[PET-OMat-S (machine-learned potential)] MoVS2Se2 in Pm, No. 6, neutral missing Se atom (Va_Se) (site 1 of 4), 24-atom cell, chemical potentials of the pure elements (remark: doubtful: it includes the strain energy of another functional's geometry): formation energy = 1.73 eV
[PET-OMat-S (machine-learned potential)] Ga5Al3As8 in R3m, No. 160, substitutional Si on the Al site (SiAl) (site 2 of 3), sublattice concentration 1/9: substitution energy = 1.32 eV